{"compound": "reaction Ru(C6H6)(chd)* → Ru(chd)* + C6H6* on Ru(0001) precovered with 7.5 O per nm²", "system": "1.59 nm² cell, chd: 1,3-cyclohexadiene", "method": "rev-vdW-DF2", "remark": "this method missed its lab check on clean surfaces' barriers; the clean surface's value is doubtful; DFT didn't follow the whole path; the saddle is mainly another motion than the bond's breaking", "ΔΔE_TS (covered − clean, each vs. gas phase) [eV]": 0.41}
{"compound": "reaction MoCp(CO)2(NO)* → Mo(CO)2(NO)* + (Cp)* on Mo(110) precovered with 11.4 H per nm²", "system": "supercell area of 1.75 nm²", "method": "optB88-vdW//rev-vdW-DF2", "remark": "the same calculation in rev-vdW-DF2 missed its lab check on clean surfaces' barriers; DFT didn't follow the whole path; the clean surface's value is doubtful", "ΔΔE_TS (covered − clean, each vs. gas phase) [eV]": 2.44}